{"compound": "CaInIrO₆", "space_group": "P3̄1c, #163", "system": "193Ir Mössbauer spectrum", "method": "r²SCAN", "isomer shift against Ir metal (Ir) [mm/s]": 1.60}
{"compound": "C₁₄H₂₈Cu₂O₂₀", "space_group": "P1̄, #2", "method": "r2SCAN+rVV10", "shear modulus [GPa]": 14.9, "Young's modulus [GPa]": 38.9, "Poisson ratio": 0.31, "density [g/cm³]": 2.04, "hydrostatic bulk modulus [GPa]": 31.3, "universal anisotropy index": 0.86}
{"compound": "La5Co2Sn", "space_group": "I4/mcm", "method": "r²SCAN", "formation energy [eV/atom]": -0.26}
{"compound": "CaReO₄Cl·2H₂O", "space_group": "Cmcm, #63", "method": "r²SCAN", "quadrupole coupling size (Re) [MHz]": 263, "highest NQR line (Re) [MHz]": 71.2, "field gradient Vzz (H) [×10²¹ V/m²]": 3.35, "field gradient's asymmetry (H)": 0.12, "quadrupole coupling size (H) [MHz]": 0.232, "highest NQR line (H) [MHz]": 0.181}
{"compound": "RbPbInCl6", "space_group": "P-31c", "method": "r2SCAN+rVV10", "mean electron effective mass [m_e]": 2.40}
{"compound": "Cs₂KCl₃", "space_group": "P3̄m1, #164", "method": "r2SCAN+rVV10 shifted to the HSE06 gap", "refractive index at long wavelengths": 1.57, "electronic permittivity": 2.48, "refractive index at 589 nm": 1.59, "birefringence at long wavelengths": 0.003, "birefringence at 589 nm": 0.003, "Abbe number": 49}
{"compound": "Tb₄Co₂C₃", "space_group": "P2/m, #10", "method": "r²SCAN", "mean Bader basin volume (Tb) [Å³]": 19.7, "mean Bader basin volume (Co) [Å³]": 17.7, "mean Bader basin volume (C) [Å³]": 15.5}
{"compound": "SrFe₂Al₃", "space_group": "Cmcm, #63", "method": "r²SCAN", "field gradient Vzz (Sr) [×10²¹ V/m²]": -6.55, "field gradient's asymmetry (Sr)": 0.33, "quadrupole coupling size (Sr) [MHz]": 48.3, "highest NQR line (Sr) [MHz]": 7.98, "field gradient Vzz (Fe) [×10²¹ V/m²]": -8.46, "field gradient's asymmetry (Fe)": 0.48}
{"compound": "Ag2In2SeS3", "space_group": "C2", "method": "r2SCAN+rVV10 shifted to the HSE06 gap", "refractive index at long wavelengths": 2.55, "electronic permittivity": 6.50, "refractive index at 589 nm": 2.73, "birefringence at long wavelengths": 0.046, "birefringence at 589 nm": 0.130, "onset of direct absorption at 1 per μm [eV]": 1.45}
{"compound": "Ca₈Rh₃Pt₂", "space_group": "Cmmm, #65", "method": "r²SCAN", "permittivity at 633 nm (ε1)": -5.0, "permittivity at 633 nm (ε2)": 14}
{"compound": "Sr₂CoGaN", "space_group": "P4/mmm, #123", "method": "r²SCAN", "electrons per atom (filled shells, Co 3d)": 7.6, "band centre from the Fermi level (filled shells, Co 3d) [eV]": -2.51, "electrons per atom (filled shells, Ga 4s)": 1.6, "band centre from the Fermi level (filled shells, Ga 4s) [eV]": -5.74, "electrons per atom (filled shells, Ga 4p)": 2.7, "band centre from the Fermi level (filled shells, Ga 4p) [eV]": -1.11}
{"compound": "PSe₃Cl", "space_group": "P2₁, #4", "method": "r2SCAN+rVV10 shifted to the HSE06 gap", "refractive index at 589 nm (at 18° from c)": 2.23, "refractive index at 589 nm (along b)": 2.37, "refractive index at 589 nm (at 27° from a)": 3.11}
{"compound": "C18H10Cl2N4O4", "space_group": "P-1", "method": "r2SCAN+rVV10", "mean Bader basin volume (C) [Å³]": 8.6, "mean Bader basin volume (H) [Å³]": 5.8, "mean Bader basin volume (O) [Å³]": 13.6, "mean Bader basin volume (N) [Å³]": 16.1, "mean Bader basin volume (Cl) [Å³]": 29.3}
{"compound": "NaLiReCl₆", "space_group": "P3̄1c, #163", "method": "r²SCAN", "field gradient Vzz (Cl) [×10²¹ V/m²]": 15.1, "field gradient's asymmetry (Cl)": 0.26, "quadrupole coupling size (Cl) [MHz]": 29.8, "highest NQR line (Cl) [MHz]": 15.1}
{"compound": "CsTl₂Cu₂F₇", "space_group": "Immm, #71", "method": "r²SCAN", "mean electron effective mass [m_e]": 8.00}
{"compound": "Ba₂Pt₅Si₄", "space_group": "C2/m, #12", "method": "r²SCAN", "calculated band gap [eV]": 0.00}
{"compound": "TiNbTe₄", "space_group": "P2/m, #10", "method": "r2SCAN+rVV10", "interband ε2 (3 eV)": 9.0, "interband ε2 (5 eV)": 7.5}
{"compound": "V₄ZnAlN₂", "space_group": "P6̄m2, #187", "method": "r²SCAN", "field gradient Vzz (Zn) [×10²¹ V/m²]": -7.62, "field gradient's asymmetry (Zn)": 0.05, "quadrupole coupling size (Zn) [MHz]": 22.5, "highest NQR line (Zn) [MHz]": 6.74, "field gradient Vzz (Al) [×10²¹ V/m²]": -3.66, "field gradient's asymmetry (Al)": 0.07}
{"compound": "Zr₂Pd₂GaSb", "space_group": "I4̄2d, #122", "method": "HSE06", "calculated least direct gap [eV]": 0.76, "calculated band gap with spin-orbit coupling [eV]": 0.73, "calculated least direct gap with spin-orbit coupling [eV]": 0.73}
{"compound": "Rh₃GaAl₂", "space_group": "P4/mmm, #123", "method": "r²SCAN", "interband ε2 (3 eV)": 12, "interband ε2 (5 eV)": 5.0}
{"compound": "Zr₂ZnSi", "space_group": "P2₁/m, #11", "method": "r²SCAN", "elastic constant (C11) [GPa]": 269, "elastic constant (C12) [GPa]": 64.0, "elastic constant (C13) [GPa]": 76.7, "elastic constant (C22) [GPa]": 231, "elastic constant (C23) [GPa]": 101, "elastic constant (C33) [GPa]": 198}
{"compound": "Hg₃NpSe₂Cl₆", "space_group": "C2/m, #12", "method": "r2SCAN+U", "volume [Å³/atom]": 29.6}
{"compound": "K2B4O7", "space_group": "P-1", "method": "r²SCAN", "mean Bader charge (K) [e]": 0.88, "mean Bader charge (B) [e]": 2.43, "mean Bader charge (O) [e]": -1.64}
{"compound": "Mg2MnNi2", "space_group": "Immm", "method": "r²SCAN", "formation energy [eV/atom]": -0.10}